First-principles data

Q: What does PBEsol give for Ru3 Si3 V1 Zr2 (Amm2, no. 38) (uniaxial [001] strain of +4.5%)?
A: The DOS within ~0.2 eV of EF is 0.723 states/eV per atom, the DOS spin polarization near EF is 2.08 %, the strain energy Es is 20.71 meV atom⁻¹ and the applied uniaxial stress (σ > 0 for tension) is 9.750 GPa.

Q: What does PBE give for N5 Nb2 Ta2 Zr1 (R3m, no. 160) (remark: doubtful)?
A: The DOS within ~0.2 eV of EF is 0.457 states/eV per atom.